Calculated properties

1. C in place of Si at the interface of TiSi(111) on Si(001), 1.12×10¹⁴ per cm²: DFT-r2SCAN (remark: another sort of site lies lower; an idealized interface; this method failed its lab check) segregation energy (from the interior of Si) -1.08 eV, segregation energy (from the interior of TiSi) -1.58 eV, partition energy (inside TiSi less inside Si) 0.50 eV, shift of the electron barrier (doped less clean) 0.01 eV
2. C49-TiSi2(010)/Si0.5Ge0.5(001) contact with La replacing Ti at the interface, 0.81 x 10^14 cm^-2: DFT-r2SCAN (remark: an idealized interface; this method failed its lab check) segregation energy (from the interior of C49-TiSi2) -3.86 eV, shift of the electron barrier (doped less clean) 0.02 eV